Simulation summary

Task: estimate the transition-state theory on ωB97M-V//r2SCAN+rVV10 result for the reaction O-H* + Ru(tmm)(CO)3 → O-Ru(CO)3(tmm·H)* (Ru(tmm)(CO)3 = tricarbonyl(trimethylenemethane)ruthenium) at a full inhibitor layer of HCOOH (bound by HCOOH + OH* → CHO2* + H2O; 4.1 per nm²), less one molecule per cell, on amorphous SiO2 with 4.1 OH per nm² (1.45 nm² cell, gas at 10 Pa) (remark: not checked against measurements; one patch of a glass that a learned potential made; the slab has a lower form; with estimated vibrations).
Answer: Arrhenius activation energy at 250 °C, relative to the adsorbed state 1.20 eV, lg(k/s⁻¹) for the reaction starting from the adsorbed state, 250 °C 0.3, lg(k$_{rev}$/s⁻¹), T = 250 °C 4.2 and log10(r$_{fwd}$ / s⁻¹) per site at 250 °C, reverse reaction neglected -8.0

Task: estimate the ωB97M-V//ωB97X-D3(BJ) result for gaseous WSCl4 (name: tetrachlorosulfidotungsten).
Answer: S 3p AO contribution to the ionized MO (vertical ionization) 50 %, Cl 3p AO contribution to the ionized MO (vertical ionization) 43 %, W 5d AO contribution to the ionized MO (vertical ionization) 6 % and root-mean-square (RMS) radius of the orbital from which the electron is removed in vertical ionization 2.2 Å

Q: What does r2SCAN meta-GGA give for the $\mathrm{Al_{C}}$ defect in diamond (carbon) (total magnetization (μB): 1 for q = 0, 0 for q = -1) (remark: such values missed their lab check)?
A: The Franck–Condon energy E$_{FC}$ in final charge state 0, from the ground-state geometry of initial charge state -1 is 0.05 eV, the HR factor, q = 0, starting at the q = -1 geometry is 0.50, the 1D effective phonon energy ħΩ, charge 0, 0/-1 CCD is 105 meV, the Franck–Condon energy E$_{FC}$ in final charge state -1, from the ground-state geometry of initial charge state 0 is 0.09 eV, the HR factor, q = -1, starting at the q = 0 geometry is 0.75 and the 1D effective phonon energy ħΩ, charge -1, 0/-1 CCD is 122 meV.

Q: What does HSE06 (partly with r2SCAN force constants) + T-matrix and Boltzmann transport give for Ir on Al's site in wurtzite AlN (P63mc) (charge +2, no free-carrier scattering, 1e20 defects/cm³, averaged over directions) (remark: the same calculation in r2SCAN missed its lab check on dopants that give free carriers; the defect's scattering is probably a little low; from a small supercell, whose images affect the defect strongly)?
A: The LTC at 300 K with a 20 nm boundary MFP is 27.0 W m-1 K-1, the LTC at 300 K with a 100 nm boundary MFP is 51.5 W m-1 K-1 and the LTC at 300 K with a 1000 nm boundary MFP is 71.9 W m-1 K-1.

Task: estimate the ωB97X-D3(BJ) result for gaseous TaF4(NH2)⁻ (doublet, anion of: amidotetrafluorotantalum).
Answer: Hirshfeld charge on Ta 0.58 e, minimum Hirshfeld charge on a single F atom -0.37 e, highest net charge on an individual fluorine atom from Hirshfeld population analysis -0.30 e, sum of Hirshfeld atomic charges in the amido ligand -0.22 e, spin population (Hirshfeld) of the tantalum atom 0.80 and lowest spin population on an individual fluorine atom from Hirshfeld analysis 0.01

Task: estimate the B2GP-PLYP-D3(BJ)//ωB97X-D3(BJ) result for gas-phase NbCl$_{2}$ fragmenting into NbCl and atomic chlorine (remark: not checked against measurements).
Answer: bond strength (BDE, 0 K) 5.11 eV

Task: estimate the harmonic transition-state theory on optB88-vdW//rev-vdW-DF2 result for the surface reaction N$_{2}$H$_{4}$(ads) + Cl(ads) → NH$_{2}$NH(ads) + HCl(ads) on Mo(110) bearing 5.3 preadsorbed Cl per nm² (in-plane cell area 1.12 nm²) (remark: the same calculation in rev-vdW-DF2 missed its lab check on clean surfaces' barriers; the layer rearranges into a higher form than its reference, and a lower one may exist).
Answer: log10 of the forward rate constant in s⁻¹ at 200 °C, per site at unit coverages 1.1, log10 of the forward rate constant in s⁻¹ at 300 °C, per site at unit coverages 3.3 and log10 of the forward rate constant in s⁻¹ at 400 °C, per site at unit coverages 4.9

Q: What does harmonic transition-state theory on r2SCAN+rVV10//rev-vdW-DF2 give for AlH$_{3}$(N(CH$_{3}$)$_{3}$)* → AlH$_{3}$* + N(CH$_{3}$)$_{3}$* on the Cu(111) surface (remark: the same calculation in rev-vdW-DF2 missed its lab check on barriers; it probably has a faster way to split)?
A: The decadic logarithm of the forward rate coefficient in s⁻¹ at 200 °C is 5.6, the decadic logarithm of the forward rate coefficient in s⁻¹ at 300 °C is 7.0, the decadic logarithm of the forward rate coefficient in s⁻¹ at 400 °C is 8.0, the log10 of the backward rate constant in site⁻¹ s⁻¹ at 300 °C and unit coverages is 8.9 and the log10 γ at 300 °C, γ = reaction probability per gas-surface collision is 0.0.

Task: estimate the B3LYP-D4/C-PCM with no outer waters result for [MoO$_{2}$F(OH)(H$_{2}$O)$_{2}$] in water (six-coordinate, distorted octahedral, singlet spin state).
Answer: length of the O–H bond to the most positive H atom 0.972 Å, ZPE 185.5 kJ/mol and CN(Mo) 6

Q: What does HSE06 (relaxed in HSE06) give for F-doped amorphous In-Zn-O (one F_O, In:Zn = 1:3) (fourfold oxygen site, bonds before substitution 1.97, 1.99 and 2.06 Å to Zn and 2.22 Å to In, ε$_{F}$ at the CBM, ½F$_{2}$ and ½O$_{2}$ as references) (remark: a learned potential made the glass; not checked against measurements; one site in one model)?
A: The charged-state formation energy (q = +1) is -1.00 eV and the charged-state formation energy (q = -1) is 2.58 eV.

Task: estimate the PBE0-D3(BJ)//ωB97X-D3(BJ) result for the gas-phase ion-pair formation e⁻ + GaMePh → GaMe⁺ + Ph⁻ + e⁻ (remark: not checked against measurements).
Answer: thermochemical threshold E$_{th}$(0 K) 8.68 eV

Task: estimate the r2SCAN ΔSCF result for a Zn atom (with a share of the trapped electrons; neighbours O at 2.02, 2.05 and 2.07 Å; nearest metal Zn at 2.51 Å; 5.13 Å from the defect) at interstitial H (charge -1; as a hydroxyl; nearest metals Zn at 2.5 Å, Zn at 2.6 Å, Zn at 2.7 Å, Ga at 2.8 Å and Ga at 2.8 Å) in amorphous indium gallium zinc oxide with an atomic ratio of In:Ga:Zn = 1:3:6 (remark: not checked against measurements; a learned potential made the glass; metals trap two of the electrons, and in HSE06 such forms are almost never as stable as charge +1; without the cell's charged background, about 0.2 eV higher per unit of positive charge).
Answer: Zn 2p core-level binding energy shift relative to the Zn average in the defect-free film 0.17 eV

Q: What does RPBE give for Si on Ta's site paired with one Ta vacancy in TaSi2 (P6222) (remark: not checked against measurements)?
A: The pair binding energy (energy released on pairing) for Ta vacancy and Si on Ta's site is 0.31 eV.

Task: estimate the r2SCAN+rVV10 result for a 6-atom Pd cluster on W(110) (lowest flat-lying form).
Answer: min. d(Pd–Pd), intracluster 2.76 Å, shortest distance to a surface W atom 2.54 Å, Bader net charge on the supported cluster (positive = electron-deficient) -3.09 e, net spin magnetization of the cluster by Hirshfeld partitioning 0.0 μ_B and adhesion energy from a single-point free-cluster reference at the supported geometry (positive if bound) 25.51 eV

Task: estimate the PBEsol (partly with r2SCAN force constants) + T-matrix and Boltzmann transport result for Ag on Si's site in 4H-SiC (P63mc) (4H polytype, hexagonal (h) Si site, neutral, 3 unpaired electrons, 1e20 defects/cm³, averaged over directions) (remark: the same calculation in r2SCAN missed its lab check; leaves out scattering by the defect's spin or reorientation; from a small supercell, whose images affect the defect strongly).
Answer: relative decrease in lattice thermal conductivity κ$_{L}$ at 300 K 65 % and defect contribution to the thermal resistivity at 300 K 4.3 m K/kW

Task: estimate the transition-state theory with Eckart tunneling on PW6B95-D3(BJ)//ωB97X-D3(BJ) result for the gas-phase protolysis Ir(acac)(CO)2 + HN(CH3)2 → Ir(N(CH3)2)(CO)2 + Hacac (Hacac: acetylacetone (enol), acac: acetylacetonate) (remark: the same calculation in ωB97M-V missed its lab check on rates; a lower saddle may exist).
Answer: log10(k$_{∞}$/cm³ molecule⁻¹ s⁻¹) at 100 °C -28.6, log10(k$_{∞}$/cm³ molecule⁻¹ s⁻¹) at 200 °C -25.6, log10(k$_{∞}$/cm³ molecule⁻¹ s⁻¹) at 300 °C -23.7 and log10(k$_{∞}$/cm³ molecule⁻¹ s⁻¹) at 400 °C -22.3

Task: estimate the r2SCAN meta-GGA result for the C_Si–H complex near the interface between SiO$_{2}$ and the polar faces of 4H-SiC (5.8 Å inside 4H-SiC from interface 1, SiO$_{2}$/4H-SiC on the (0001) Si face) (remark: one site in one model; the passivant doesn't stay bonded at the defect; this method missed its lab check).
Answer: bond length C-H (q = 0) 1.096 Å, ν̃_harm(C-H), charge state 0 2856 cm^-1, anharmonic ν(C-H), q = 0 2605 cm^-1, harmonic ν(C-D) at q = 0 2097 cm^-1 and anharmonic C-D stretching frequency, charge state 0 1965 cm^-1

Q: What does r2SCAN+rVV10 give for Mo(CO)6 adsorbed on amorphous Si3N4 with 4.3 NH2 and 4.3 NH per nm² (coverage 0.86 per nm², intact) (remark: one small patch, and a learned potential made the glass; the surface is metastable, as it has a lower form; at best metastable, as a reacted form is lower in r2SCAN+rVV10)?
A: The net QTAIM charge of the adsorbate is -0.04 e and the adsorption-induced vacuum level shift is 0.50 eV.

Q: What does RPBE//rev-vdW-DF2 give for the reaction Cu(P(CH3)3)(acac)(g) + 34 Al(CH3)2Cl(g) → CuAl2(s) + 15 AlH(CH3)2(g) + 17 Al(CH3)Cl2(g) + P(CH3)3(g) + CH2CCHCCH(g) + 3/2 C2H2(g) + 2 CO(g) + 16 CH3(g) (acac: acetylacetonate) (remark: this method missed its lab check, putting depositions too far uphill)?
A: The electronic energy of reaction is 47.54 eV, the reaction free energy at 200 °C with each gas at 1 bar is 31.93 eV, the reaction free energy at 300 °C with each gas at 1 bar is 29.42 eV and the reaction free energy at 400 °C with each gas at 1 bar is 26.88 eV.

Task: estimate the rev-vdW-DF2//r2SCAN+rVV10 result for atomic Cl adsorbed on Si(100)-(2×1), with one F on each dimer atom (coverage 0.85 per nm²) (remark: not checked against measurements; a bond of the surface opens).
Answer: adsorption energy E$_{ads}$ (negative = exothermic) -2.43 eV and adsorption energy E$_{ads}$, with ½ E(Cl$_{2}$) as the adsorbate reference -1.02 eV

Q: What does TASK give for oxygen vacancy near the HfSiO$_{4}$/Si(001) interface (HfSiO$_{4}$ on the top face of Si(001), site bonded to 1 Hf plus 1 Si in the amorphous HfSiO$_{4}$, 0.4 Å from interface 1) (remark: one site in one model; one charge is only metastable; the same calculation in HSE06 missed its lab check)?
A: The trap energy E$_{T}$ − E$_{V}$ for the +1/0 transition, referenced to the Si valence band is -0.40 eV.

Q: What does PBE0-D3(BJ)//ωB97X-D3(BJ) give for gaseous Mo(MeCp)(CO)2(NO) (name: dicarbonyl(methylcyclopentadienyl)(nitrosyl)molybdenum) (remark: not checked against measurements)?
A: The vertical first electron affinity is 0.26 eV, the adiabatic EA is 0.88 eV and the vertical detachment energy (VDE) of the anion is 1.62 eV.

Q: What does RPBE give for an interstitial B solute at the [1-10] Σ11 (113) symmetric tilt grain boundary in C1 CoSi$_{2}$ (Γ = 1/0.94 atoms/nm²) (remark: not checked against measurements; the fracture surfaces are metastable)?
A: The ΔW$_{sep}$ per solute atom (Rice-Wang), as-cleaved solute site, negative for embrittlement is 0.39 eV.

Task: estimate the r2SCAN meta-GGA result for orthorhombic antipolar ZrO$_{2}$ (space group No. 61, Pbca) containing barium on 6.25% of its cation sites and charge-balancing oxygen vacancies on 3.12% of its O sites (σ = 0, single SQS configuration, Zr$_{30}$Ba$_{2}$O$_{62}$) (remark: not checked against measurements).
Answer: ΔE relative to the polar Pca2_1 phase -19.0 meV per formula unit

Task: estimate the DFT (PBEsol) result for perovskite SrTiO3 with 1 Y for Ti and 1 Nb for Ti in 8 formula units (lowest arrangement found, stress-free, space group P1, pseudocubic axes a ≤ b ≤ c) (remark: not checked against measurements; the cell is polar, so this may be a frozen ferroelectric's response; omits the quantum motion that keeps real SrTiO3 non-polar; includes local shifts around the defects).
Answer: ionic polarization P$_{ion}$ (nominal charges) 24.9 μC/cm²

Q: What does HSE06 hybrid DFT give for the $\mathrm{Pt_{Hf}}$ defect in ordered Hf$_{0.5}$Zr$_{0.5}$O$_{2}$ (Pc) (total magnetization (μB): 0 for q = 0, 1 for q = -1) (remark: such values missed their lab check)?
A: The Franck–Condon energy E$_{FC}$ in final charge state 0, from the ground-state geometry of initial charge state -1 is 1.57 eV, the HR factor, q = 0, starting at the q = -1 geometry is 41, the 1D effective phonon energy ħΩ, charge 0, 0/-1 CCD is 35 meV, the Franck–Condon energy E$_{FC}$ in final charge state -1, from the ground-state geometry of initial charge state 0 is 1.84 eV, the HR factor, q = -1, starting at the q = 0 geometry is 60 and the 1D effective phonon energy ħΩ, charge -1, 0/-1 CCD is 27 meV.

Q: What does HISS give for F_O in amorphous In-Ga-Zn-O (In:Ga:Zn = 10:1:1) (3-fold O site, pre-defect bonds to In of 2.07/2.10/2.16 Å) (remark: a learned potential made the glass; not checked against measurements; one site in one model; the ion has left its site, so it's more like an interstitial near a neutral vacancy)?
A: The (+/−) charge transition level below the CBM is -0.89 eV.

Task: estimate the rev-vdW-DF2 result for an adlayer of acac on Si-terminated NiSi2(111) (1.54 nm² cell, acac: acetylacetonate).
Answer: Φ at 2.6 adsorbates per nm² 3.02 eV, adsorbate Bader charge, averaged over the adlayer, at 2.6 adsorbates/nm² -1.20 e, Φ at 4.6 adsorbates per nm² 4.02 eV, adsorbate Bader charge, averaged over the adlayer, at 4.6 adsorbates/nm² -0.93 e, Φ at 5.2 adsorbates per nm² 4.58 eV and adsorbate Bader charge, averaged over the adlayer, at 5.2 adsorbates/nm² -0.88 e

Q: What does ωB97M-V//ωB97X-D3(BJ) give for gaseous La(iPrCp)3 (name: tris(isopropylcyclopentadienyl)lanthanum)?
A: The energy of the optimised, rearranged cation relative to the vertically ionised molecule is -0.32 eV.

Q: What does r2SCAN+rVV10 give for a perovskite cell of 8 SrTiO$_{3}$ units with 4 of its strontium atoms replaced by calcium (one quasi-random cell, (001) film at -2% biaxial strain, space group P42mc) (remark: not checked against measurements; the perovskite cell's tilts and polarity may come from its cation order; for one orientation of the dopants)?
A: The strain-induced energy change ΔE from the zero-stress state is 45.1 meV per formula unit.

Q: What does PBE0-D3(BJ)//ωB97X-D3(BJ) give for the unimolecular decomposition of C$_{2}$N$_{2}$ to 2 CN in the gas phase (parent molecule: cyanogen) (remark: not checked against measurements)?
A: The bond strength (BDE, 0 K) is 6.24 eV.

Task: estimate the ωB97X-D3(BJ) result for the gas-phase oxidative-addition TS for Ni(PF$_{3}$)$_{3}$ + HI → NiHI(PF$_{3}$)$_{3}$ (step 2 of the 2-step singlet mechanism).
Answer: magnitude of ν$_{imag}$ 161 cm^-1 and net Hirshfeld charge on the first reactant moiety 0.08 e